(101) surface of α-cristobalite SiO2 bearing 2.4 trimethylsiloxy and 2.4 OH groups per square nanometer, Si atom (in SiH2; bonded to 2 H, and to C and Si of the surface) of reacted SiH2 (turned into CH5Si (with CH3 from the slab, on Si)), surface concentration Γ = 0.61 nm⁻² | r²SCAN ΔSCF on r²SCAN+rVV10 geometries (remark: not checked against measurements; one of several forms of this termination; other products may be lower) | core-level Si 2p3/2 binding-energy shift (relative to Si bonded to 2 H in gaseous SiH2) -3.52 eV | initial-state part of the Si 2p3/2 shift (relative to Si bonded to 2 H in gaseous SiH2) -1.55 eV | final-state (screening) part of the Si 2p3/2 shift (relative to Si bonded to 2 H in gaseous SiH2) -1.97 eV
bare, unpassivated (10-10) AlN, Si atom (in C6H16NSi; bonded to 2 H and N, and to N of the surface) of reacted SiH3(NiPr2) (split into C6H16NSi (on Al and N) and H (on Al)), surface concentration Γ = 1.08 nm⁻² | HSE06 ΔSCF on r²SCAN+rVV10 geometries (remark: not checked against measurements; other products may be lower) | core-level Si 2p3/2 binding-energy shift (relative to Si bonded to 3 H and N in gaseous SiH3(NiPr2)) 0.05 eV
bare, unpassivated (111) Cu2O, Si atom (in C6H16NSi; bonded to 2 H and N, and to O and Cu of the surface) of reacted SiH3(NiPr2) (split into C6H16NSi (on Cu and O) and H (on Cu)), surface concentration Γ = 0.81 nm⁻² | r²SCAN ΔSCF on r²SCAN+rVV10 geometries (remark: not checked against measurements; another termination may be more stable; the surface is metastable, as it has a lower form; includes a rearrangement of the slab; other products may be lower) | core-level Si 2p3/2 binding-energy shift (relative to Si bonded to 3 H and N in gaseous SiH3(NiPr2)) 0.35 eV | initial-state part of the Si 2p3/2 shift (relative to Si bonded to 3 H and N in gaseous SiH3(NiPr2)) 2.21 eV | final-state (screening) part of the Si 2p3/2 shift (relative to Si bonded to 3 H and N in gaseous SiH3(NiPr2)) -1.86 eV
bare Ta(110) surface, Si atom (in SiH; bonded to H, and to 4 Ta of the surface) of reacted SiH2Cl2 (split into SiH (on Ta), H (on Ta) and 2 × Cl (on Ta)), surface concentration Γ = 0.81 nm⁻² | PBEsol ΔSCF on r²SCAN+rVV10 geometries (remark: not checked against measurements; other products may be lower) | core-level Si 2p3/2 binding-energy shift (relative to Si bonded to 2 H and 2 Cl in gaseous SiH2Cl2, after adding the adsorbate-free surface's work function) -5.46 eV
bare Ti(0001) surface, Si atom (in C4H10NSi; bonded to N and 2 C, and to 2 Ti of the surface) of reacted SiMe2(NMe2)2 (split into C4H10NSi (on Ti), 2 × H (on Ti) and C2H6N (on Ti)), surface concentration Γ = 0.84 nm⁻² | r²SCAN ΔSCF on r²SCAN+rVV10 geometries (remark: not checked against measurements; other products may be lower) | core-level Si 2p3/2 binding-energy shift (relative to Si bonded to 2 N and 2 C in gaseous SiMe2(NMe2)2, after adding the adsorbate-free surface's work function) -1.23 eV | initial-state part of the Si 2p3/2 shift (relative to Si bonded to 2 N and 2 C in gaseous SiMe2(NMe2)2, after adding the adsorbate-free surface's work function) 1.71 eV | final-state (screening) part of the Si 2p3/2 shift (relative to Si bonded to 2 N and 2 C in gaseous SiMe2(NMe2)2, after adding the adsorbate-free surface's work function) -2.94 eV
symmetrically dimerized bare diamond(100)(2×1) surface, Si atom (in C2H6ClSi; bonded to 2 C and Cl, and to C of the surface) of reacted SiMe3Cl (split into C2H6ClSi (on C) and CH3 (on C)), surface concentration Γ = 0.99 nm⁻² | r²SCAN ΔSCF on r²SCAN+rVV10 geometries (remark: not checked against measurements; other products may be lower) | core-level Si 2p3/2 binding-energy shift (relative to Si bonded to 3 C and Cl in gaseous SiMe3Cl) -0.24 eV | initial-state part of the Si 2p3/2 shift (relative to Si bonded to 3 C and Cl in gaseous SiMe3Cl) 1.33 eV | final-state (screening) part of the Si 2p3/2 shift (relative to Si bonded to 3 C and Cl in gaseous SiMe3Cl) -1.57 eV